Simulation summary

Q: What does DFT (PBEsol) give for a (11-20)-oriented Si2CGe surface (R3m) (film 8.8 angstroms in thickness)?
A: The mean distance to the nearest neighbour is 2.004 Å, the distance between the film's outermost nuclei is 8.198 Å and the shortest distance between two atoms is 1.803 Å.

Q: What does DFT (PBEsol) give for the (110) surface of zinc-blende CdSe (F-43m) (17.2 Å film)?
A: The mean distance to the nearest neighbour is 2.601 Å, the distance between the film's outermost nuclei is 15.44 Å and the shortest distance between two atoms is 2.570 Å.

Q: What does MS2 give for a (10-10)-oriented w-BN surface (P63mc) (film 13.2 angstroms in thickness)?
A: The electron affinity is 2.3 eV.
Measurements on BN (cubic, F-43m) find an electron affinity of -0.3 eV.

Q: What does DFT (PBE) give for substitutional Sn on the Ga site (SnGa) (14-fold site) in Ga4PtRhLi2 (R-3m) (+2% (0001) biaxial strain ({111} of the parent cubic lattice), 1 out of 16 replaced)?
A: The substitution energy is 0.4 eV.

Q: What does HSE06@PBE give for the (001) surface of ZnSn2O5 (Cmcm) (10.4 Å film)?
A: The calculated smallest direct gap is 2.317 eV.

Task: estimate the DFT (PBE) result for RuIr3Si8 (Cmmm).
Answer: density of states within about 0.4 eV of the Fermi level 0.428 states/eV per atom

Task: estimate the DFT (r2SCAN) result for Hg2Mg3S2Te3 (Cm) (remark: doubtful: it includes the strain energy of another functional's geometry).
Answer: formation energy -0.8 eV/atom

Q: What does DFT-LDA give for a (10-10)-oriented Cu2AgNi surface (P-3m1) (film 9.2 angstroms in thickness) (remark: doubtful: it includes the strain energy of another functional's geometry)?
A: The surface energy is 1.6 J/m2.